## PH on η2-CuAl(001) with mixed Al/Cu termination (cell axes ordered b < c < a)
r2SCAN+rVV10//rev-vdW-DF2 results
remark: the same calculation in rev-vdW-DF2 missed its lab check
energy of formation from PH3(g) and H2(g): -1.10 eV

## reaction HfCpCl3* → Hf(cyclo[CCHCHCHCH])Cl3* + H* on Hf/N-terminated HfN(100)
harmonic transition-state theory on r2SCAN+rVV10//rev-vdW-DF2 results
remark: the same calculation in rev-vdW-DF2 missed its lab check on barriers
log10(k_1/s⁻¹), forward step, T = 200 °C: 3.7
log10(k_1/s⁻¹), forward step, T = 300 °C: 5.2
log10(k_1/s⁻¹), forward step, T = 400 °C: 6.3
log10(k_rev/s⁻¹) at 300 °C, per site at unit coverages: -4.9
log₁₀ of the surface reaction probability per collision from the gas phase at 300 °C: 0.0

## bare (0001) surface of α-Al2O3, Cl atom (bonded to W; Cl-W 2.29 Å) of intact adsorbed WOCl4, surface coverage 0.73 nm⁻²
PBEsol ΔSCF on r2SCAN+rVV10 geometries results
remark: not checked against measurements; partly dissociated, with a bond stretched by over 18%; at best metastable, as a reacted form is lower; a bond of the surface opens; less sure, as electrons probably drifted into a level that the hole pulls down
ΔBE(Cl 2p3/2) vs. Cl bonded to W in WOCl4(g): -1.60 eV

## gas-phase proton-transfer reaction SiCl2I2 + HI → SiClI3 + HCl
transition-state theory with Eckart tunneling on PW6B95-D3(BJ)//ωB97X-D3(BJ) results
remark: the same calculation in ωB97M-V missed its lab check on rates
log₁₀ of the rate coefficient in cm³ molecule⁻¹ s⁻¹ at 100 °C in the high-pressure limit: -36.6
log₁₀ of the rate coefficient in cm³ molecule⁻¹ s⁻¹ at 200 °C in the high-pressure limit: -31.8
log₁₀ of the rate coefficient in cm³ molecule⁻¹ s⁻¹ at 300 °C in the high-pressure limit: -28.6
log₁₀ of the rate coefficient in cm³ molecule⁻¹ s⁻¹ at 400 °C in the high-pressure limit: -26.3

## a single Cr adatom at a close-packed step of Ir(100)
transition-state theory on RPBE with r2SCAN+rVV10's prefactor results
remark: the same calculation in r2SCAN+rVV10 missed its lab check on barriers; the prefactor is assumed, and may be tenfold off
Γ_ex per path for step descent at 25 °C: 1e-08 s⁻¹
Γ_ex per path for step descent at 100 °C: 0.00015 s⁻¹
Γ_ex per path for step descent at 250 °C: 7.7 s⁻¹
Γ_ex per path for step descent at 400 °C: 3200 s⁻¹

## amorphous In-Zn oxide (In:Zn = 5:1), In atom (bonded to 5 O; 3.78 Å from the defect) at an O vacancy holding one H (charge +1; as H on metal; the missing O was bonded to 4 In; nearest metals In at 2.0 Å, In at 2.4 Å, In at 2.5 Å, In at 2.7 Å and Zn at 3.1 Å)
DFT (r2SCAN) results
remark: not checked against measurements; a learned potential made the glass; without the cell's charged background, about 0.2 eV higher per unit of positive charge; with the core hole its sign may differ
ΔE_B(In 1s, initial state) with respect to the pristine-film In average: -0.09 eV
initial-state In 1s core-level shift (CLS) from the same atom's binding energy in the pristine structure: 0.06 eV

## wurtzite GaN with 33.3% Gd on the cation sublattice, biaxially strained (-1%) (0001) film, single Ga32Gd16N48 SQS, coherent polarization reversal through the layered hexagonal phase
HSE06 on r2SCAN+rVV10 geometries results
remark: 4f levels left out
theoretical energy band gap (at the transition state): 2.37 eV

## Si in Fd-3m, no. 227, interstitial Co at the 90° Shockley partial, Burgers vector 1/6⟨112⟩, line along ⟨110⟩, glide plane (111), core structure: glide set, with the single-period reconstruction, one defect per 15.4 Å of line
DFT (r2SCAN) results
remark: not checked against measurements
bulk defect level (+1/0) above E_v: 0.55 eV